Computed values

Formula  Space group  Case  Theory  Remark  Electron effective mass [mₑ]  measured
BInN2  I-42d  -  DFT (r2SCAN)  -  0.32  -
TiSiO4  F-43m  -  LDA+U  -  4.55  -
3C-GaP  -  biaxially strained by +1.6% in the (001) plane  DFT (r2SCAN)  -  0.31  unstrained GaP (zincblende, F-43m): electron mass 0.35 m_e (X minimum)
ordered Ga0.5Al0.5N  R3m  biaxially strained by +0.8% in the (0001) plane  rev-vdW-DF2  -  0.22  -
ordered Na1.25Li0.75Te  P-43m  -  DFT (r2SCAN)  -  0.25  -
half-Heusler TaFeSb  -  -  DFT (LDA)  -  0.33  -
ferroelectric LiNbO3  R3c  P = 16 GPa  DFT-PBE  -  1.12  -
In3P2Sb  Imm2  -  DFT (r2SCAN)  -  0.05  -
ZnSiN2  R-3m  -0.8% biaxial strain in the (0001) plane  DFT (LDA)  -  0.44  -
rock-salt SrS  Fm-3m  +3.6% biaxial strain in the (001) plane  GLLB-SC  doubtful  0.47  -
InI  Cmcm  at 2 GPa  DFT-PBEsol  -  0.15  -
rock-salt CsH  -  -  DFT (LDA)  -  0.41  -
wurtzite AlN  -  ε_[11-20] = +2%, uniaxial  mBJ  -  0.34  -
HT-LiCoO2  -  P = 15 GPa  DFT-PBE  -  1.63  -
NaInO2  R-3m  -  PBE+D4  -  0.27  -
TlYS2  R-3m  -  GLLB-SC  -  0.97  -
LiSbTe2  R-3m  -  DFT (LDA)  -  0.15  -
sphalerite (ZnS)  -  P = 12 GPa  DFT-PBEsol  -  0.19  ZnS (zincblende, F-43m) at ambient pressure: electron mass 0.34 m_e (average mass at zone centre)
wurtzite BP  -  -  PBE+D3  -  0.35  BP (zincblende, F-43m): electron mass 0.67 m_e (300 K)
half-Heusler LiZnP  -  -  LDA (VWN)  -  0.32  -
LaScInN3  I4mm  -  DFT (r2SCAN)  -  0.21  -
rutile SnO2  P42/mnm  +1.5% biaxial strain in the (001) plane  mBJ  -  0.29  unstrained SnO2 (P42/mnm): electron mass 0.3 m_e (density-of-states)
HfNiGe  F-43m  -  DFT-PBEsol  -  0.60  -
K3AuO  Pm-3m  biaxially strained by -0.5% in the (001) plane  DFT (r2SCAN)  doubtful  0.38  -
zinc-blende AlAs  F-43m  +1.6% biaxial strain in the (111) plane, other dimensions held  DFT-PBEsol  -  0.32  unstrained AlAs (zincblende, F-43m): electron mass 0.35 m_e (X minimum)
scheelite-type SrMoO4  I4_1/a  -  DFT (r2SCAN)  -  2.55  -
rock-salt MgSe  Fm-3m  ε_[110] = -1.5%, uniaxial  DFT-PBE  doubtful  0.29  -
HfGeO4  Cmmm  -  DFT (LDA)  -  0.34  -
RbLiS  P4/nmm  -  DFT (LDA)  -  0.31  -
rhombohedral YOF  -  -  DFT-PBEsol  -  1.33  -
Mg2ZnO3  I4/mmm  -  PBE+D3(BJ)  -  0.29  -
scheelite-type CaSeO4  -  -  DFT-PBEsol  -  0.54  -